| crystal | symmetry | system | functional | E<sub>surf</sub> [J m⁻²] |
|---|---|---|---|---|
| (013)-oriented Ni<sub>2</sub>InPb<sub>2</sub>Bi<sub>4</sub> surface | Pmn2<sub>1</sub> | no spin | r²SCAN | 0.2 |